DFT results

When Pd$_2$RbCs$_3$H$_8$ [P$\bar{4}$, tetragonal] is calculated with MACE-MPA-0 (machine-learned potential), the bulk modulus is 16 GPa.

When MoV [Pm$\bar{3}$m, cubic] (1:1 superlattice) is calculated with r2SCAN (remark: doubtful: two programs disagree under PBEsol), the bulk resistivity at room temperature is 5.8 micro-ohm cm.